Calculated properties

| Formula | System | Functional | Remark | EB of occupied level 1 (numbered from the HOMO, degenerate levels grouped) [eV] | EB of occupied level 2 (numbered from the HOMO, degenerate levels grouped) [eV] | EB of occupied level 3 (numbered from the HOMO, degenerate levels grouped) [eV] | EB of occupied level 4 (numbered from the HOMO, degenerate levels grouped) [eV] | EB of occupied level 5 (numbered from the HOMO, degenerate levels grouped) [eV] | EB of occupied level 6 (numbered from the HOMO, degenerate levels grouped) [eV] |
|---|---|---|---|---|---|---|---|---|---|
| gaseous MoMe3 | name: trimethylmolybdenum | G0W0@ωB97X-D3(BJ)//ωB97X-D3(BJ) | not checked against measurements | 7.8 | 7.9 | 9.8 | 10.1 | 10.2 | 10.4 |